Simulation summary

Zn2Co3IrS8 in R-3m, (01-12) surface, no spin; r²SCAN (remark: may be polar); surface energy γ: 1.07 J/m2
CuHgO2 in P21/c, (11-1) surface; r²SCAN; surface energy γ: 0.59 J/m2
(001)-oriented CoPd₂Ti surface in P4mm, #99; GGA-PBEsol; surface energy γ: 2.08 J/m2
(100)-oriented As₃₂CaFe₁₅ surface in C2/m, #12; r²SCAN; surface energy γ: 0.94 J/m2
(111)-oriented BiMoNb₅Sb surface in Pmm2, #25; r²SCAN; surface energy γ: 2.06 J/m2
(001)-oriented O₆TcTi₂ surface in P2/m, #10; r²SCAN; surface energy γ: 1.37 J/m2
(011)-oriented MnS₄ScTi surface in Imma, #74; r²SCAN; surface energy γ: 0.74 J/m2
RhBi2 in P21/c, (11-1) surface; r²SCAN+rVV10; surface energy γ: 1.06 J/m2